Within RPBE//rev-vdW-DF2, the reaction Ni(dmap)2* → Ni(CH3N(CH3)CH2C(CH3)O)(dmap)* + H* on Ni/Si-terminated NiSi(111) precovered with 2.6 N(CH3)2 per nm² (1.54 nm² cell, dmap: 1-dimethylamino-2-propoxide) (remark: the layer rearranges into a higher form than its reference, and a lower one may exist; a lower path, on which other bonds change too, may exist; any barrier to entering the layer is left out) is found to have an energy of the transition state relative to the gas-phase reactant of 2.94 eV.